Calculated properties

formula  space group  case  theory  result
GeC  R-3m, no. 166  -0.5% isotropic strain within the (0001) plane  r2SCAN  computed minimum direct band gap 2.083 eV
CsKS  P42/mmc  -  GAM  lowest ω_opt(Γ) (< 0 if imaginary) 49.83 cm-1